## tetragonal TaAl3 in I4/mmm, D022, uniaxial [001] tension under a fixed hydrostatic tension of 2 GPa, all other stress components relaxed, stress and strain taken as increments from the hydrostatic state
r2SCAN meta-GGA results
remark: past the first instability in r2SCAN
d_min(Ta–Al) at peak stress (neighbor pairs of the unstrained lattice): 2.68 Å
length of the longest original Ta–Al bond at the stress maximum: 3.27 Å
minimum Al–Al distance at maximum stress among atoms that are neighbors in the unstrained crystal: 2.68 Å
largest separation of initially neighboring aluminum atoms at the highest stress reached: 3.27 Å

## orthorhombic HfO2 in Pca21, Y_Hf-Mg_Hf pair, energetically preferred configuration in each charge state
HSE06 hybrid DFT results
remark: the pair may not be bound; not checked against measurements
ΔE^f (q = -3, EF = Ev, hydrostatic, ΔV/V0 = -1.5%): 224 meV
ΔE^f (q = -3, EF = Ev, hydrostatic, ΔV/V0 = +1.5%): -215 meV
change in defect formation energy at -2% biaxial strain in the (001) plane for charge state -3, with the Fermi level at the VBM: 256 meV
change in defect formation energy at +2% biaxial strain in the (001) plane for charge state -3, with the Fermi level at the VBM: -351 meV
ΔE^f (q = -3, EF = Ev, σ ∥ [100], ε = -1%): -6 meV
ΔE^f (q = -3, EF = Ev, σ ∥ [100], ε = +1%): 0 meV

## wurtzite AlN in P63mc, Mg_Al-Ca_Al pair, charge 0, spin 1, about Cs symmetry, nucleus: N with 3 Al at 1.92 to 1.94 Å and 1 Ca at 2.22 Å, with the most spin
HSE06 hybrid DFT results
remark: the ground state is unsure
isotropic part of the nitrogen-14 hyperfine tensor: 11.9 MHz
¹⁴N dipolar HFCC A_dip (A∥ = A_iso + 2A_dip): 17.7 MHz
¹⁴N nuclear quadrupole coupling constant: 5.07 MHz
η: 0.00
net spin within the atom's Voronoi cell: 0.749 electrons
spin-up minus spin-down s occupation in the atom's PAW sphere: 0.018 electrons

## clean Ge(100)-p(2×2) with buckled dimers, N atom (bonded to 2 C and Ti, and to Ge of the surface; one of 2 alike) of intact adsorbed Ti(NMe2)4, θ = 0.78 nm⁻²
r²SCAN ΔSCF on r²SCAN+rVV10 geometries results
remark: its lab check passed, but had no case like this
binding energy Eb of the nitrogen 1s level with respect to the vacuum level of the surface without adsorbates (calibrated to one measured line): 403.64 eV

## a-GaZnO (Ga:Zn = 2:1), H atom (of a hydroxyl; nearest O at 0.972 and 2.18 Å; its O has Ga at 1.88 Å (which has 5 O), Zn at 2.01 Å (5 O)) at interstitial H (charge -1; as a hydroxyl; nearest metals Ga at 2.4 Å, Zn at 2.5 Å, Zn at 2.7 Å, Ga at 3.2 Å and Ga at 3.2 Å)
LAK on r²SCAN geometries results
remark: such values missed their lab check, which had only other elements; a learned potential made the glass; metals trap two of the electrons
nuclear quadrupole coupling constant C_Q of ²H: 0.274 MHz
quadrupole asymmetry parameter η: 0.06

## rock-salt MgO, Na_i, in the q = +1 charge state
DFT (PBEsol) results
on-site IFC of Na (isotropic): 18.3 eV/Å²

## monoclinic Ga2O3, Ti_Ga-Al_Ga pair, charge +1, on the Ga site with 6 O at 1.94 to 2.07 Å, atom: Ti with 6 O at 1.88 to 2.11 Å, part of the defect
r2SCAN meta-GGA results
ground-state Bader charge of Ti: 2.34 e

## near-interfacial V_O (N added) in Al2O3/Ge(001), interface 1 (upper Ge(001) against Al2O3) + 0.4 Å into a-Al2O3
HSE06 hybrid DFT results
remark: one site in one model; includes a wider rearrangement of the stack; the carrier is trapped on other atoms nearby; its rebonding leaves an atom further out short of a bond; not checked against measurements
N binding energy at fixed charge state q = -1 (free-atom reference, positive = bound): 5.88 eV